Calculated properties

| Formula | Space group | Functional | Result |
|---|---|---|---|
| cubic As1 Pd1 Te1 | No. 198 | DFT (r2SCAN) | surface energy γ of the lowest-energy face in its most stable termination 0.42 J m⁻² |
| orthorhombic Fe1 Re1 Zr1 | No. 38 | r2SCAN+rVV10 | surface energy γ of the lowest-energy face in its most stable termination 2.46 J m⁻² |
| hexagonal In1 Y3 | No. 194 | r2SCAN+rVV10 | surface energy γ of the lowest-energy face in its most stable termination 1.16 J m⁻² |
| triclinic Ge1 Si7 Ti4 | No. 2 | DFT (r2SCAN) | surface energy γ of the lowest-energy face in its most stable termination 1.31 J m⁻²; work function of the most stable termination of the lowest-energy surface 4.17 eV |
| tetragonal Sb1 Te4 Th5 | No. 123 | r2SCAN+rVV10 | surface energy γ of the lowest-energy face in its most stable termination 0.85 J m⁻²; work function of the most stable termination of the lowest-energy surface 3.63 eV |
| orthorhombic Co1 Ga1 Y1 | No. 62 | DFT (r2SCAN) | surface energy γ of the lowest-energy face in its most stable termination 1.05 J m⁻²; work function of the most stable termination of the lowest-energy surface 3.11 eV |
| Gd4Mg3Co2 | P2/m | DFT (r2SCAN) | surface energy γ of the lowest-energy face in its most stable termination 0.77 J m⁻² |
| monoclinic Ru1 Sc2 Si2 | No. 12 | DFT (r2SCAN) | surface energy γ of the lowest-energy face in its most stable termination 1.30 J m⁻²; work function of the most stable termination of the lowest-energy surface 3.24 eV |
| michenerite (BiPdTe) | - | r2SCAN+rVV10 | surface energy γ of the lowest-energy face in its most stable termination 0.56 J m⁻²; work function of the most stable termination of the lowest-energy surface 4.52 eV |
| orthorhombic B4 Hf1 Y1 | No. 47 | DFT (r2SCAN) | surface energy γ of the lowest-energy face in its most stable termination 1.62 J m⁻²; work function of the most stable termination of the lowest-energy surface 3.12 eV |
| trigonal Sb4 Se4 Sn1 | No. 164 | r2SCAN+rVV10 | surface energy γ of the lowest-energy face in its most stable termination 0.20 J m⁻²; work function of the most stable termination of the lowest-energy surface 4.87 eV |
| hexagonal Ga1 Rh1 Zr1 | No. 189 | DFT (r2SCAN) | surface energy γ of the lowest-energy face in its most stable termination 1.66 J m⁻² |
| trigonal N4 O2 Ti9 | No. 165 | DFT (r2SCAN) | surface energy γ of the lowest-energy face in its most stable termination 2.05 J m⁻²; work function of the most stable termination of the lowest-energy surface 3.48 eV |
| Ti4ZnN2 | Cmcm | DFT (r2SCAN) | surface energy γ of the lowest-energy face in its most stable termination 1.91 J m⁻²; work function of the most stable termination of the lowest-energy surface 3.80 eV |
| tetragonal Al1 As3 Pt7 Sr2 | No. 119 | DFT (r2SCAN) | surface energy γ of the lowest-energy face in its most stable termination 0.78 J m⁻²; work function of the most stable termination of the lowest-energy surface 1.83 eV |
| hexagonal C3 Ga1 Zr4 | No. 194 | DFT (r2SCAN) | surface energy γ of the lowest-energy face in its most stable termination 1.96 J m⁻²; work function of the most stable termination of the lowest-energy surface 4.49 eV |
| Bi4TeSe2 | R-3m | r2SCAN+D4 | surface energy γ of the lowest-energy face in its most stable termination 0.20 J m⁻² |
| trigonal Ir2 Ru1 | No. 164 | DFT (r2SCAN) | surface energy γ of the lowest-energy face in its most stable termination 2.23 J m⁻²; work function of the most stable termination of the lowest-energy surface 5.28 eV |
| Sc2HfN3 | Immm | DFT (r2SCAN) | surface energy γ of the lowest-energy face in its most stable termination 1.53 J m⁻²; work function of the most stable termination of the lowest-energy surface 1.96 eV |
| rhombohedral Be1 Hf6 N4 | No. 166 | DFT (r2SCAN) | surface energy γ of the lowest-energy face in its most stable termination 1.68 J m⁻²; work function of the most stable termination of the lowest-energy surface 3.22 eV |
| orthorhombic Ir5 Ti6 V1 | No. 65 | DFT (r2SCAN) | surface energy γ of the lowest-energy face in its most stable termination 2.13 J m⁻² |
| orthorhombic Ag1 As1 Se1 | No. 62 | DFT (r2SCAN) | surface energy γ of the lowest-energy face in its most stable termination 0.24 J m⁻²; work function of the most stable termination of the lowest-energy surface 4.69 eV |
| tetragonal Cu2 In1 Th2 | No. 127 | DFT (r2SCAN) | surface energy γ of the lowest-energy face in its most stable termination 1.19 J m⁻² |
| hexagonal Ni3 Sc2 Si1 | No. 194 | DFT (r2SCAN) | surface energy γ of the lowest-energy face in its most stable termination 1.87 J m⁻²; work function of the most stable termination of the lowest-energy surface 3.15 eV |